Computed values

P on an Al site at the Σ7 (321)[-111] symmetric tilt grain boundary of CsCl-structured RuAl, substituting on the most compressed Al site, one solute atom per 1.00 nm²
functional: r2SCAN
remark: not checked against measurements
solute segregation energy, referenced to a substitutional site in bulk RuAl (negative values favour segregation): -0.58 eV

α-quartz SiO2(10-10) with 7.6 vicinal silanols per nm², etch step (*O)3Si(OH) + HF(g) + HF(g) → (*O)3SiF + HF(g) + H2O(g) (HF replacing OH, with a second HF as the proton's relay), 1.31 nm² cell
functional: r²SCAN+rVV10
remark: this method missed its lab check on barriers
energy barrier from the adsorbed reactants to the transition state: 0.94 eV
ETS (relative to separated reactants): -0.23 eV
reverse activation barrier with respect to the adsorbed final state: 0.83 eV
overall barrier height (greatest energy of any state above any preceding one, desorption steps included): 1.20 eV

molybdenum disilicide, (3 2 -3) face, C11b structure, unreconstructed, vicinal to (110)
functional: PBEsol
remark: not checked against measurements
work function φ: 4.28 eV

the aqueous cleavage of the Si-H bond of Si(GeH3)(SiH3)(OH)-H (a cluster model of SiGe) by F⁻, 3 further explicit waters, etchant at 1 mol/L, an alternative to the lowest path found, associative path
functional: LC-ωPBE-D3(BJ)/SMD//B3LYP-D4
remark: this method missed its lab check
activation free energy at 25 °C (largest rise from the reactants or any earlier minimum): 93.4 kJ/mol

N on O's site in amorphous In-Ga-Zn oxide (In:Ga:Zn = 2:3:1), at an O site originally bonded to Ga at 1.86 Å, Ga at 2.06 Å, In at 2.20 Å, In at 2.23 Å
functional: HISS
remark: a learned potential made the glass; not checked against measurements, and a related check on crystals missed; one site in one model
charge-state transition level (+/-) under the CBM: 1.65 eV
charge-state transition level (+/-) referenced to the VBM: 2.14 eV

low-density amorphous structure of InGaZnO4 at 5.53 grams per cubic centimetre, Ga atom (bonded to 4 O; 3.74 Å from the defect) at an O vacancy (charge 0; the missing O was bonded to 1 In, 2 Ga and 1 Zn; nearest metals Zn at 1.5 Å, Ga at 1.7 Å, Ga at 2.3 Å, In at 2.4 Å and Ga at 3.7 Å)
functional: HSE06 on r²SCAN geometries
remark: such values missed their lab check; a learned potential made the glass
nuclear quadrupole coupling constant C_Q of ⁷¹Ga: 22.0 MHz

gas-phase reaction Ta2Br10 → 2 TaBr5
functional: RPBE//PBE0-D3(BJ)
remark: not checked against measurements
enthalpy of dissociation at 298 K: -30.6 kJ/mol

the gas-phase ion-pair formation e⁻ + Zn(OH) → Zn⁺ + OH⁻ + e⁻
functional: CCSD(T)//ωB97X-D3(BJ)
remark: not checked against measurements
thermochemical threshold Eth(0 K): 9.44 eV